compound	symmetry	functional	result
YHf2B6	#191	WC	density of states within about 0.2 eV of the Fermi level 0.164 states/eV per atom
Ti6C	#162	HSE06 hybrid DFT	density of states within about 0.2 eV of the Fermi level 0.308 states/eV per atom
V4Nb	#166	WC	density of states within about 0.2 eV of the Fermi level 1.727 states/eV per atom
SrMgCu2Hg2	P-3m1	DFT-LDA	density of states within about 0.2 eV of the Fermi level 0.403 states/eV per atom; shear modulus (Hill average) 30.01 GPa; Young's modulus (Hill average) 79.70 GPa; elastic constant C11 156.4 GPa; elastic constant C12 82.43 GPa; elastic constant C13 46.60 GPa